Simulation summary

oxygen vacancy (V_O) in low-density amorphous InGaZnO4 (ρ = 5.24 g/cm³), 168-atom sample no. 2, Fermi level at the conduction band minimum, against ½O2 by DD-PBE0 (remark: a learned potential made the glass; not checked against measurements) => formation plus migration energy for long-range diffusion, from the lowest-energy site, charge state +2 4.89 eV